{"compound": "W3Nb2TaC3", "space_group": "P3m1, No. 156", "method": "DFT (PBEsol)", "formation energy per atom [eV/atom]": -0.36}
{"compound": "V4ZnAlC2", "space_group": "P-6m2", "method": "WC", "density of states within about 0.2 eV of the Fermi energy [states/eV per atom]": 0.586}
{"compound": "CdFr2Te2", "space_group": "Ibam, No. 72", "method": "PET-MAD-S 1.6 (machine-learned potential)", "formation energy per atom [eV/atom]": -1.01}
{"compound": "Al3CuNiLiY3", "space_group": "P-6, No. 174", "method": "PET-OMat-S (machine-learned potential)", "G_Hill [GPa]": 28.66, "modulus of elasticity (Hill average) [GPa]": 75.22, "c11 [GPa]": 102.3, "c12 [GPa]": 39.69, "c13 [GPa]": 59.21, "c33 [GPa]": 79.96}
{"compound": "LiC2O2", "space_group": "C2/m", "system": "+2% biaxial strain in the (010) plane", "method": "HISS", "calculated band gap [eV]": 4.24}
{"compound": "InAuS2", "space_group": "R-3m, No. 166", "method": "ωB97X", "calculated band gap [eV]": 6.30}
{"compound": "BaSeBr", "space_group": "Immm", "method": "HSE06 hybrid DFT", "formation energy per atom [eV/atom]": -2.04}
{"compound": "BaSrAl3GaO8", "space_group": "P3", "method": "r2SCAN meta-GGA", "volumetric mass density [g/cm^3]": 4.325, "mean nearest-neighbour distance [Å]": 1.901, "unit-cell edge length a [Å]": 5.297, "lattice constant c [Å]": 7.957, "mean nearest-neighbour (NN) distance of aluminum for a coordination number of 4 [Å]": 1.760, "mean nearest-neighbour (NN) distance of gallium for a coordination number of 4 [Å]": 1.836}